ZrHfNbN<sub>3</sub> in P3m1, trigonal by HSE03 -> density of states within about 0.2 eV of the Fermi level 0.289 states/eV per atom
Cu<sub>3</sub>Ga<sub>3</sub>SiSe<sub>8</sub> in P-4, tetragonal by hybrid DFT (HSE06) -> computed smallest direct gap 1.992 eV
Fe<sub>2</sub>CoNiPd<sub>4</sub>P<sub>4</sub> in I-42m, tetragonal by DFT (r2SCAN) -> energy of formation -0.50 eV/atom
Pd<sub>6</sub>InSn in Fm-3m, cubic by DFT-PBEsol -> Poisson's ratio (Hill average) 0.363, longitudinal speed of sound in a polycrystal 4.626 km/s, transverse speed of sound in a polycrystal 2.146 km/s, elastic Debye temperature 287.7 K